Simulation summary

r2SCAN on r2SCAN+rVV10 geometries run on β-Si3N4(0001) with 6.0 F and 6.0 NH per nm², C atom (bonded to 3 H and C; 2.6 Å above the adsorbate-free surface's top heavy atom; one of 2 alike) of intact adsorbed AlEt3, coverage 0.67 per nm² (remark: at best metastable, as a reacted form is lower) finished: net Bader charge of the carbon atom in the ground state = 0.04 e, Bader atomic charge q(C) in the core-hole final state, hole charge counted = -1.06 e, change in adsorbate Bader electron population from the ground state to the core-hole state (overestimates electron transfer) = 0.05
r2SCAN on r2SCAN+rVV10 geometries run on (101) surface of α-cristobalite SiO2 bearing 2.4 trimethylsiloxy and 2.4 OH groups per square nanometer, surface C atom (bonded to 3 H, and to S of the adsorbate; 1.8 Å below the adsorbate-free surface's top heavy atom) beside reacted SOCl2 (turned into CH3Cl2OS (with CH3 from the slab, on Si)), coverage 0.61 per nm² (remark: one of several forms of this termination; other products may be lower) finished: net Bader charge of the carbon atom in the ground state = -0.16 e, Bader atomic charge q(C) in the core-hole final state, hole charge counted = -1.15 e
r2SCAN on r2SCAN+rVV10 geometries run on pristine (001) facet of m-HfO2, C atom (bonded to 2 H, C and Al; one of 2 alike) of intact adsorbed AlEt3, coverage 0.95 per nm² (remark: the surface is metastable, as it has a lower form; at best metastable, as a reacted form is lower) finished: net Bader charge of the carbon atom in the ground state = -0.60 e, Bader atomic charge q(C) in the core-hole final state, hole charge counted = -1.30 e, change in adsorbate Bader electron population from the ground state to the core-hole state (overestimates electron transfer) = 0.14, initial-state C 1s CLS range over like atoms (max − min) = 0.12 eV
r2SCAN on r2SCAN+rVV10 geometries run on clean Cu(100) surface, C atom (bonded to 2 H and 2 C; one of 2 alike) of intact adsorbed Ru(EtCp)2, coverage 0.99 per nm² (remark: partly dissociated, with a bond stretched by over 18%) finished: net Bader charge of the carbon atom in the ground state = 0.11 e, Bader atomic charge q(C) in the core-hole final state, hole charge counted = -1.06 e, change in adsorbate Bader electron population from the ground state to the core-hole state (overestimates electron transfer) = 0.59, initial-state C 1s CLS range over like atoms (max − min) = 0.05 eV
r2SCAN on r2SCAN+rVV10 geometries run on hydroxylated monoclinic ZrO2(001) surface (7.5 bridging OH/nm²), C atom (in C12H29N3Ta; bonded to 3 H and C; one of 7 alike) of the adsorbed product of the step O-H* + Ta(NtBu)(NEt2)3 → O-Ta(NtBu)(NEt2)2* + HNEt2, coverage 0.93 per nm² (remark: the product may have lower forms) finished: net Bader charge of the carbon atom in the ground state = -0.04 e, Bader atomic charge q(C) in the core-hole final state, hole charge counted = -1.11 e, change in adsorbate Bader electron population from the ground state to the core-hole state (overestimates electron transfer) = 0.15, initial-state C 1s CLS range over like atoms (max − min) = 0.54 eV